Compound; Space group; System; Functional; Average band velocity magnitude at EF [10⁵ m/s]; Elastic strain energy [meV/atom]; Stress along the uniaxial loading direction (positive for tension) [GPa]
D022 vanadium trialuminide; I4/mmm, no. 139; +4.5% uniaxial strain along [110], other dimensions held; DFT-PBEsol; 2.029; 24.72; 11.39